Calculated properties

DFT (PBEsol) gives anatase TiO2:Sc,Ta (1 Sc and 1 Ta at Ti sites, 8-formula-unit cell) (most favorable arrangement found, no external stress) (remark: the same calculation in r2SCAN+rVV10 missed its lab check; these methods wrongly put other TiO2 phases below rutile) a total energy referenced to the rutile polymorph of -61.1 meV per formula unit.
HSE06 on r2SCAN+rVV10 geometries predicts that TiO2:Mg,Sb (α-PbO2 type, 1 Mg_Ti + 2 Sb_Ti per 8 f.u.) (most favorable arrangement found, no external stress) (remark: the same calculation in r2SCAN+rVV10 missed its lab check; these methods wrongly put other TiO2 phases below rutile; the α-PbO2-type cell's phonons weren't tested) has a total energy referenced to the rutile polymorph of 12.1 meV per formula unit.
DFT (PBEsol) gives anatase TiO2:Si (1 Si_Ti per 8 f.u.) (stress σ = 0) (remark: the same calculation in r2SCAN+rVV10 missed its lab check; these methods wrongly put other TiO2 phases below rutile) a total energy referenced to the rutile polymorph of -50.8 meV per formula unit.
DFT-LDA gives α-PbO2-type TiO2 with 2 Lu for Ti and 1 O vacancy in 12 formula units (lowest arrangement found, stress-free) (remark: the same calculation in r2SCAN+rVV10 missed its lab check; the rutile cell can't hold a distortion that may lower it; the α-PbO2-type cell is partly reconstructed; these methods wrongly put other TiO2 phases below rutile; the α-PbO2-type cell's phonons weren't tested) a total energy referenced to the rutile polymorph of -69.2 meV per formula unit.
DFT-LDA gives Ce-substituted α-PbO2-type TiO2 (3 Ce_Ti per 8 f.u.) (1 SQS cell, stress = 0) (remark: the same calculation in r2SCAN+rVV10 missed its lab check; the α-PbO2-type cell is partly reconstructed; these methods wrongly put other TiO2 phases below rutile; the α-PbO2-type cell's phonons weren't tested) a total energy referenced to the rutile polymorph of -70.2 meV per formula unit.
DFT-LDA predicts that TiO2:Be,F (α-PbO2 structure, 1 Be_Ti and 2 F_O per cell of 16 f.u.) (most favorable arrangement found, no external stress) (remark: the same calculation in r2SCAN+rVV10 missed its lab check; the rutile cell is partly reconstructed; the rutile cell can't hold a distortion that may lower it; the α-PbO2-type cell is partly reconstructed; these methods wrongly put other TiO2 phases below rutile; the α-PbO2-type cell's phonons weren't tested) has a total energy referenced to the rutile polymorph of -14.3 meV per formula unit.
DFT-LDA predicts that α-PbO2-type TiO2 with 2 Al for Ti and 2 F for O in 8 formula units (lowest arrangement found, stress-free) (remark: the same calculation in r2SCAN+rVV10 missed its lab check; these methods wrongly put other TiO2 phases below rutile; the α-PbO2-type cell's phonons weren't tested) has a total energy referenced to the rutile polymorph of 4.2 meV per formula unit.
DFT-LDA predicts that brookite TiO2 alloyed with Si on the Ti sublattice (2 Si per 8 formula units) (1 SQS cell, stress = 0) (remark: the same calculation in r2SCAN+rVV10 missed its lab check; these methods wrongly put other TiO2 phases below rutile; the brookite cell's phonons weren't tested) has a total energy referenced to the rutile polymorph of -43.7 meV per formula unit.
HSE06 on r2SCAN+rVV10 geometries gives an anatase TiO2 supercell of 8 formula units with 2 Ti replaced by Nd and 1 O vacancy (most favorable arrangement found, no external stress) (remark: the same calculation in r2SCAN+rVV10 missed its lab check; the rutile cell is partly reconstructed; the anatase cell is probably only metastable; the anatase cell is partly reconstructed; these methods wrongly put other TiO2 phases below rutile) a total energy referenced to the rutile polymorph of -160.8 meV per formula unit.
DFT-LDA gives α-PbO2-like TiO2 with 2 Ti → Dy and 1 O vacancy per 8-formula-unit cell (most favorable arrangement found, no external stress) (remark: the same calculation in r2SCAN+rVV10 missed its lab check; the α-PbO2-type cell is probably only metastable; the α-PbO2-type cell is partly reconstructed; these methods wrongly put other TiO2 phases below rutile; the α-PbO2-type cell's phonons weren't tested) a total energy referenced to the rutile polymorph of -142.7 meV per formula unit.
HSE06 on r2SCAN+rVV10 geometries predicts that α-PbO2-like TiO2 with 2 Ti → Sc and 1 O vacancy per 16-formula-unit cell (most favorable arrangement found, no external stress) (remark: the same calculation in r2SCAN+rVV10 missed its lab check; the rutile cell can't hold a distortion that may lower it; these methods wrongly put other TiO2 phases below rutile; the α-PbO2-type cell's phonons weren't tested) has a total energy referenced to the rutile polymorph of 23.6 meV per formula unit.
HSE06 on r2SCAN+rVV10 geometries gives anatase TiO2:Be,Ta (1 Be and 2 Ta at Ti sites, 16-formula-unit cell) (most favorable arrangement found, no external stress) (remark: the same calculation in r2SCAN+rVV10 missed its lab check; the rutile cell is partly reconstructed; the rutile cell can't hold a distortion that may lower it; these methods wrongly put other TiO2 phases below rutile) a total energy referenced to the rutile polymorph of -43.3 meV per formula unit.
DFT-LDA predicts that anatase TiO2 with 2 W for Ti and 1 Ti vacancy in 8 formula units (lowest arrangement found, stress-free) (remark: the same calculation in r2SCAN+rVV10 missed its lab check; these methods wrongly put other TiO2 phases below rutile) has a total energy referenced to the rutile polymorph of 33.8 meV per formula unit.
DFT-LDA predicts that brookite TiO2 alloyed with Te on the Ti sublattice (4 Te per 8 formula units) (1 SQS cell, stress = 0) (remark: the same calculation in r2SCAN+rVV10 missed its lab check; functionals give different forms of the rutile cell; these methods wrongly put other TiO2 phases below rutile; the brookite cell's phonons weren't tested) has a total energy referenced to the rutile polymorph of -138.7 meV per formula unit.
r2SCAN+rVV10 predicts that TiO2:La,Mo (α-PbO2 type, 2 La_Ti + 1 Mo_Ti per 8 f.u.) (most favorable arrangement found, no external stress) (remark: this method missed its lab check; the rutile cell is partly reconstructed; the α-PbO2-type cell is partly reconstructed; these methods wrongly put other TiO2 phases below rutile; the α-PbO2-type cell's phonons weren't tested) has a total energy referenced to the rutile polymorph of -258.2 meV per formula unit.
DFT (PBEsol) gives the 8-formula-unit anatase TiO2 cell containing 1 substitutional Bi_Ti and 1 interstitial H_i (most favorable arrangement found, no external stress) (remark: the same calculation in r2SCAN+rVV10 missed its lab check; these methods wrongly put other TiO2 phases below rutile) a total energy referenced to the rutile polymorph of -47.5 meV per formula unit.
DFT (PBEsol) gives anatase TiO2:La,Ta (1 La and 1 Ta at Ti sites, 16-formula-unit cell) (most favorable arrangement found, no external stress) (remark: the same calculation in r2SCAN+rVV10 missed its lab check; the rutile cell is partly reconstructed; the rutile cell can't hold a distortion that may lower it; these methods wrongly put other TiO2 phases below rutile) a total energy referenced to the rutile polymorph of -59.2 meV per formula unit.
DFT (PBEsol) gives TiO2:Sc,Ta (α-PbO2 type, 1 Sc_Ti + 1 Ta_Ti per 16 f.u.) (most favorable arrangement found, no external stress) (remark: the same calculation in r2SCAN+rVV10 missed its lab check; these methods wrongly put other TiO2 phases below rutile; the α-PbO2-type cell's phonons weren't tested) a total energy referenced to the rutile polymorph of -24.9 meV per formula unit.
r2SCAN+rVV10 predicts that TiO2:In,Sb (α-PbO2 type, 4 In_Ti + 4 Sb_Ti per 8 f.u.) (most favorable arrangement found, no external stress) (remark: this method missed its lab check; these methods wrongly put other TiO2 phases below rutile; the α-PbO2-type cell's phonons weren't tested) has a total energy referenced to the rutile polymorph of -19.2 meV per formula unit.
HSE06 on r2SCAN+rVV10 geometries predicts that TiO2:Sc,F (α-PbO2 structure, 1 Sc_Ti and 1 F_O per cell of 8 f.u.) (most favorable arrangement found, no external stress) (remark: the same calculation in r2SCAN+rVV10 missed its lab check; these methods wrongly put other TiO2 phases below rutile; the α-PbO2-type cell's phonons weren't tested) has a total energy referenced to the rutile polymorph of 4.8 meV per formula unit.
r2SCAN+rVV10 predicts that Sn-substituted α-PbO2-type TiO2 (7 Sn_Ti per 8 f.u.) (1 SQS cell, stress = 0) (remark: this method missed its lab check; these methods wrongly put other TiO2 phases below rutile; the α-PbO2-type cell's phonons weren't tested) has a total energy referenced to the rutile polymorph of 19.6 meV per formula unit.
r2SCAN+rVV10 gives brookite SnO2 (stress σ = 0) (remark: this method missed its lab check; the brookite cell's phonons weren't tested) a total energy referenced to the rutile polymorph of 205.2 meV per formula unit.
DFT-LDA gives TiO2:Sr,Ta (α-PbO2 type, 1 Sr_Ti + 2 Ta_Ti per 8 f.u.) (most favorable arrangement found, no external stress) (remark: the same calculation in r2SCAN+rVV10 missed its lab check; the α-PbO2-type cell is partly reconstructed; these methods wrongly put other TiO2 phases below rutile; the α-PbO2-type cell's phonons weren't tested) a total energy referenced to the rutile polymorph of -164.2 meV per formula unit.
DFT (PBEsol) predicts that TiO2:P,N (α-PbO2 structure, 2 P_Ti and 2 N_O per cell of 8 f.u.) (most favorable arrangement found, no external stress) (remark: the same calculation in r2SCAN+rVV10 missed its lab check; the rutile cell is partly reconstructed; the α-PbO2-type cell is probably only metastable; these methods wrongly put other TiO2 phases below rutile; the α-PbO2-type cell's phonons weren't tested) has a total energy referenced to the rutile polymorph of 31.0 meV per formula unit.
HSE06 on r2SCAN+rVV10 geometries gives anatase TiO2:In,Sb (2 In and 2 Sb at Ti sites, 8-formula-unit cell) (most favorable arrangement found, no external stress) (remark: the same calculation in r2SCAN+rVV10 missed its lab check; these methods wrongly put other TiO2 phases below rutile) a total energy referenced to the rutile polymorph of 39.9 meV per formula unit.
r2SCAN+rVV10 predicts that anatase TiO2 co-doped with 2 Ta on Ti and 2 N on O sites per 8 formula units (most favorable arrangement found, no external stress) (remark: this method missed its lab check; these methods wrongly put other TiO2 phases below rutile) has a total energy referenced to the rutile polymorph of -27.9 meV per formula unit.
DFT-LDA gives Hf-substituted α-PbO2-type TiO2 (1 Hf_Ti per 16 f.u.) (stress σ = 0) (remark: the same calculation in r2SCAN+rVV10 missed its lab check; these methods wrongly put other TiO2 phases below rutile; the α-PbO2-type cell's phonons weren't tested) a total energy referenced to the rutile polymorph of -35.8 meV per formula unit.
r2SCAN+rVV10 predicts that α-PbO2-type TiO2 with 2 Pb for Ti and 2 O vacancies in 8 formula units (most favorable arrangement found, no external stress) (remark: this method missed its lab check; the rutile cell is probably only metastable; the rutile cell is partly reconstructed; the α-PbO2-type cell is probably only metastable; the α-PbO2-type cell is partly reconstructed; these methods wrongly put other TiO2 phases below rutile; the α-PbO2-type cell's phonons weren't tested) has a total energy referenced to the rutile polymorph of -37.3 meV per formula unit.
r2SCAN+rVV10 gives TiO2:Al,P (α-PbO2 type, 1 Al_Ti + 1 P_Ti per 16 f.u.) (most favorable arrangement found, no external stress) (remark: this method missed its lab check; the rutile cell can't hold a distortion that may lower it; these methods wrongly put other TiO2 phases below rutile; the α-PbO2-type cell's phonons weren't tested) a total energy referenced to the rutile polymorph of -5.5 meV per formula unit.
HSE06 on r2SCAN+rVV10 geometries predicts that anatase TiO2:Ga,Sb (4 Ga and 4 Sb at Ti sites, 8-formula-unit cell) (most favorable arrangement found, no external stress) (remark: the same calculation in r2SCAN+rVV10 missed its lab check; these methods wrongly put other TiO2 phases below rutile) has a total energy referenced to the rutile polymorph of 173.6 meV per formula unit.
HSE06 on r2SCAN+rVV10 geometries predicts that anatase TiO2:Ga,Sb (2 Ga and 2 Sb at Ti sites, 8-formula-unit cell) (most favorable arrangement found, no external stress) (remark: the same calculation in r2SCAN+rVV10 missed its lab check; these methods wrongly put other TiO2 phases below rutile) has a total energy referenced to the rutile polymorph of 86.4 meV per formula unit.
DFT-LDA gives brookite TiO2 alloyed with Te on the Ti sublattice (1 Te per 16 formula units) (stress σ = 0) (remark: the same calculation in r2SCAN+rVV10 missed its lab check; these methods wrongly put other TiO2 phases below rutile; the brookite cell's phonons weren't tested) a total energy referenced to the rutile polymorph of -23.2 meV per formula unit.